First-principles data

compound	space group	case	theory	remark	result
gas-phase reaction Ta(CH3O)5 → Ta(CH3O)4 + CH3O	-	-	a collision-limit estimate on ωB97M-V//PBE0-D3(BJ) with Lindemann falloff	not checked against measurements	log k upper limit (base 10, k in s⁻¹) at 300 °C and 100 Pa N₂ -18.7
amorphous SiO2 with 4.1 OH per nm²	-	reaction O-H* + HfCpCl3 → O-HfCl3* + CpH (HfCpCl3 = trichloro(cyclopentadienyl)hafnium) at a full inhibitor layer of bis(dimethylamino)dimethylsilane (bound by SiMe2(NMe2)2 + H* → SiC4H12N* + C2H7N; 2.1 per nm²), 1.45 nm² cell	r²SCAN+rVV10	not checked against measurements; one patch of a glass that a learned potential made; the slab has a lower form	E(adsorbed products) − E(separated reactants) 0.21 eV
CuAl₂	I4/mcm, #140	Cu randomly substituted for Al, defect-to-lattice-site ratio 6.2:100, corresponding to 9% of the aluminum positions	LDA on PBEsol geometries	-	electronic density of states at the Fermi energy, N(EF) 0.38 states/(eV atom)
amorphous TiO2 with 4.1 OH per nm²	-	reaction C4H12NSi* + H2 → C4H13NSi + H* at a full inhibitor layer of bis(dimethylamino)dimethylsilane (bound by SiMe2(NMe2)2 + H* → SiC4H12N* + C2H7N; 2.0 per nm²), 1.46 nm² cell, gas at 10 Pa	transition-state theory on rev-vdW-DF2//r²SCAN+rVV10	r2SCAN+rVV10 missed its lab check on layers' densities and losses; one patch of a glass that a learned potential made; the loss may only thin the layer; the saddle covers only part of the step; with estimated vibrations	log10 of the site-normalized net reaction rate in s⁻¹ at 150 °C, with competing channels neglected -22.5; log10 of the site-normalized net reaction rate in s⁻¹ at 250 °C, with competing channels neglected -17.9; log10 of the site-normalized net reaction rate in s⁻¹ at 350 °C, with competing channels neglected -14.7; log10 of the site-normalized net reaction rate in s⁻¹ at 450 °C, with competing channels neglected -12.4
H_i in amorphous InGaZnO₄ with a low mass density of 5.53 g/cm³	-	Δμ = 0 relative to ½H₂, EF = CBM, sample 7 with 168 atoms	HSE06 (relaxed in HSE06)	a learned potential made the glass; not checked against measurements; includes a lasting rearrangement of the glass	formation energy at the energetically preferred site for a hydroxyl beside a pair of trapped electrons, net charge -1 -0.56 eV
single Cs atom on suspended single-layer 1H-NbS₂ with one V_S in the top face	-	-	r²SCAN+rVV10 on rev-vdW-DF2 geometries	this method missed its lab check; noisy, as this method makes the sheet falsely magnetic; a site away from the opening is lower	adsorption energy at the most stable site, relative to the isolated atom (positive = bound) 3.82 eV; ΔE_min (ref. adatom on pristine sheet) 0.04 eV
amorphous InZnO_x (In/Zn = 5/1)	-	H atom (neighbours In at 1.98 Å (which has 4 O), In at 2.01 Å (5 O), In at 2.34 Å (5 O); nearest O at 2.52 and 2.62 Å; H at 2.29 Å) at an O vacancy holding two H (charge 0; as two H on metals; the missing O was bonded to 3 In; nearest metals In at 2.0 Å, In at 2.1 Å, In at 2.3 Å, In at 2.8 Å and In at 3.3 Å)	LAK on r²SCAN geometries	such values missed their lab check, which had only other elements; a learned potential made the glass; the sign means little, as η is near 1	²H C_Q -0.027 MHz; quadrupole asymmetry parameter η 0.93
Cu₂O(100) with 5.6×10¹⁴ cm⁻² bridging OH (copper native oxide model)	-	reaction Ti(NMe2)4 → Ti(NMe2)3* + NMe2* (with further changes of bonds; Ti(NMe2)4 = tetrakis(dimethylamido)titanium), 1.43 nm² supercell	r²SCAN+rVV10	not checked against measurements; other bonds change too	E(adsorbed products) − E(separated reactants) -2.04 eV
gaseous sulfur tetrafluoride (SF4)	-	F atom (bonded to S; F-S 1.56 Å; one of 2 alike), free molecule	HSE06 ΔSCF on r²SCAN+rVV10 geometries	-	binding energy Eb of the fluorine 1s level with respect to the vacuum level on a scale anchored to one measured peak 695.10 eV; F 1s core-level shift (CLS) from the line of F bound to H in gas-phase HF 0.79 eV
Mo at the Σ7 (213̄0)[0001] STGB in hcp Ru	-	Ru-site substitution, solute areal density 1.64 nm⁻²	PBEsol + Landauer transport	the same calculation in r2SCAN missed its lab check on pure metals' clean boundaries; may not be converged	segregation-induced change in GB specific resistance 0.030 fΩ m²; specific resistance (resistance × area) 0.610 fΩ m²; mean electron reflectance 47.1 %; areal Landauer conductance 0.7723 ×10¹⁵ S/m²
CO adsorbed on hydroxylated β-Ga2O3(010), with 5.8 terminal OH and 5.8 bridging OH per nm²	-	coverage 0.73 per nm², intact	RPBE-D3//r²SCAN+rVV10	not checked against measurements	Ead (negative values indicate attraction to the surface) -0.17 eV
bare TiN(100) surface	-	(dimethylamino)trimethylsilane adsorbed, 1.16 nm² supercell, gas pressure 10 Pa	transition-state theory on r²SCAN+rVV10	not checked against measurements	log10(θ) at adsorption-desorption equilibrium for the intact molecule, 250 °C, reactions ignored -4.3
gaseous TiOI⁻	-	anion of: iodooxotitanium	ωB97M-V//ωB97X-D3(BJ)	-	GS spin multiplicity 3
amorphous GaZnO_x (Ga/Zn = 2/1)	-	Ga atom (bonded to 4 O; 3.26 Å from the defect) at an O vacancy (charge +2; the missing O was bonded to 1 Ga and 2 Zn; nearest metals Ga at 1.9 Å, Zn at 2.9 Å, Ga at 2.9 Å, Zn at 3.0 Å and Zn at 3.1 Å)	r2SCAN	not checked against measurements; a learned potential made the glass; without the cell's charged background, about 0.2 eV higher per unit of positive charge; with the core hole its sign may differ	ΔEB(Ga 1s, initial state) with respect to the pristine-film Ga average 0.54 eV; Ga 1s BE shift (initial state only, same atom, defective minus pristine) -0.15 eV
reaction acac* → CH3C(O)CHC(CH2)O* + H* on Si-terminated MnP-type RhSi(011) (axes b < a < c)	-	acac: acetylacetonate	harmonic transition-state theory on r²SCAN+rVV10//rev-vdW-DF2	the same calculation in rev-vdW-DF2 missed its lab check on barriers	log10 k_fwd (s⁻¹) at 200 °C 8.7; log10 k_fwd (s⁻¹) at 300 °C 9.6; log10 k_fwd (s⁻¹) at 400 °C 10.2; base-10 logarithm of the per-site reverse rate constant in s⁻¹ at 300 °C and unit coverages 6.1
WO₂Cl₂(ads) → WOCl₂(ads) + O(ads) on Si-terminated tetragonal WSi₂(112)	-	-	rev-vdW-DF2	this method missed its lab check; an earlier saddle may be higher; it probably has a faster way to split	intrinsic activation energy of the surface step, from the adsorbed reactant 1.09 eV; apparent activation barrier, referenced to the gas-phase reactant -1.85 eV
free-standing monolayer h-BN with one H-functionalized pore (six-atom ring vacancy, one H at each of the 6 rim sites) and a single CO molecule on the sheet	-	in its physisorption well on the way out	r²SCAN+rVV10	-	minimum distance between O of the molecule and H of the sheet 3.00 Å; O-C bond length in the molecule 1.136 Å; maximum displacement d_max of any atom in the sheet 0.36 Å; M_tot (spin) 0.00 μB
a 2-atom Pt cluster on bare wurtzite ZnO(10-10)	-	unreacted with the surface	HSE06+D3(BJ)//r²SCAN+rVV10	the same calculation in r2SCAN+rVV10 missed its lab check	energy of the heaped or upright form less the flat-lying form 1.06 eV
SrGeO₃ in its perovskite form	-	space group I4/mcm, zero stress, pseudocubic axes with a ≤ b ≤ c	PBEsol	its symmetry isn't settled	length of lattice vector a 3.795 Å; lattice parameter b 3.795 Å; lattice parameter c 3.829 Å; Vf.u. 55.14 Å³
clean GaN(11-20)	-	reaction GeH4(g) → GeH3* + H* (dissociative adsorption; GeH3 goes to the Ga atom and H to the N atom) at two bonded surface atoms (bare Ga and bare N), 1.14 nm² cell	transition-state theory on r²SCAN+rVV10	this method missed its lab check on barriers	log10 of the pseudo-first-order rate constant (s⁻¹) for reaction of a free site with the gas at 1 Torr and 700 °C 2.2; log10 of the pseudo-first-order rate constant (s⁻¹) for reaction of a free site with the gas at 1 Torr and 900 °C 2.5; log10 of the pseudo-first-order rate constant (s⁻¹) for reaction of a free site with the gas at 1 Torr and 1100 °C 2.6; log10 k for the surface reaction of the adsorbed reactant (k in s⁻¹, 700 °C) 9.3; log10 k for the surface reaction of the adsorbed reactant (k in s⁻¹, 900 °C) 9.8; log10 k for the surface reaction of the adsorbed reactant (k in s⁻¹, 1100 °C) 10.2
first intermediate in the aqueous cleavage of the Si-N bond of Si(NH2)F2-NH2 (a cluster model of silicon nitride) by F⁻	-	3 further explicit waters, etchant at 1 mol/L, associative path; at this point: adduct	ωB97M-V/SMD//B3LYP-D4	-	Si–N(leaving group) Wiberg bond index 0.75; central Si atomic charge (IAO) 1.88 e; IAO partial charge of the leaving nitrogen atom -1.03 e; WBI(Si–O, new bond) 0.40
acid hydrolysis of the Si–O bond in the SiO₂ cluster model Si(OSiH₃)₃-OSiH₃ by aqueous H₃O⁺	-	associative attack at 1 molar etchant, with 3 more water molecules included explicitly	ωB97M-V/SMD//B3LYP-D4	this method missed its lab check; the vibrations don't confirm a saddle; probably too high, as the hydronium must stay beside the bond	electronic energy of the first transition state (Si-O bond formation) relative to the separated reactants 16.5 kJ/mol
one Co atom on a perfect, vacancy-free 1T-ZrS₂ ML sheet (freestanding)	-	-	rev-vdW-DF2 on r²SCAN+rVV10 geometries	the same calculation in r2SCAN+rVV10 missed its lab check	adsorption energy at the most stable site, relative to the isolated atom (positive = bound) 4.04 eV; saddle-point energy for passing through, measured from the free-atom limit -2.23 eV
reaction SiH4* + I* → SiH3* + HI* on Si-terminated ZrSi2(021) (axes c < a < b)	-	-	harmonic transition-state theory on rev-vdW-DF2	this method missed its lab check on barriers	log10(kf/s⁻¹) at 200 °C, per site at unit coverages -3.7; log10(kf/s⁻¹) at 300 °C, per site at unit coverages -1.1; log10(kf/s⁻¹) at 400 °C, per site at unit coverages 0.8; base-10 logarithm of the per-site reverse rate constant in s⁻¹ at 300 °C and unit coverages 4.4
gaseous ScCl3(C2H4)	-	name: trichloro(ethylene)scandium	ωB97M-V//ωB97X-D3(BJ)	-	C 2p weight in the excess-electron MO of the relaxed anion 58 %; Sc 3d weight in the excess-electron MO of the relaxed anion 21 %; Cl 3p weight in the excess-electron MO of the relaxed anion 6 %; proportion of the added electron's orbital lying outside the occupied shells of the free atoms at the optimized anion geometry 12 %; r_rms of the extra electron's orbital in the relaxed anion 1.8 Å
parallel bilayer of MoSi2N4 midway between AbBcBbA BcCaCcB and AbBcBbA CaAbAaC stacking	-	site order bottom to top, uppercase = anion, E_ext = D/ε0 along +z (up), fixed ions	LDA	not checked against measurements	energy relative to AbBcBbA BcCaCcB stacking at 2 V/nm 10.81 meV per unit cell
the gas-phase dissociative ionization e⁻ + GaBr3(CO) → GaBr3⁺ + CO + 2 e⁻	-	-	CCSD(T)//ωB97X-D3(BJ)	not checked against measurements	thermochemical reaction threshold ΔE(0 K) 10.72 eV
amorphous In-Ga-Zn oxide (In:Ga:Zn = 3:1:2)	-	In atom (bonded to 5 O at 2.01 to 2.15 Å), defect-free, quenched sample 1	r2SCAN	such values missed their lab check, which had only other elements; a learned potential made the glass	quadrupole coupling constant C_Q of ¹¹⁵In 131 MHz; quadrupole asymmetry parameter η 0.38
antipolar orthorhombic (Pbca) Hf0.5Zr0.5O2 with V on 6.25% of the cation sites and N on 3.12% of the anion sites	-	stress-free, one quasi-random Hf15Zr15V2O62N2 cell	HSE06 on r²SCAN+rVV10 geometries	not checked against measurements	theoretical energy gap (counting any defect levels) 3.84 eV
(Li, V)-codoped w-AlN with Li on 8.33% and V on 8.33% of cation sites	-	fully relaxed Al₄₀Li₄V₄N₄₈ supercell, one special quasi-random structure	HSE06	the same calculation in r2SCAN+rVV10 missed its lab check; only r2SCAN+rVV10 found the lowest electronic state	electromechanical coupling coefficient k_t² 3.8 %
gaseous RhH(NH2)Cl3	-	-	PW6B95-D3(BJ)//ωB97X-D3(BJ)	the singlet is spin-contaminated, so the true gap may be twice this; a species has a lower, rearranged form	ES − ET 8.3 kJ/mol
the gas-phase dissociation Hf(NHMe)4⁺ → Hf(NHMe)3⁺ + NHMe	-	-	ωB97M-V//ωB97X-D3(BJ)	not checked against measurements	fragmentation energy at 0 K 2.32 eV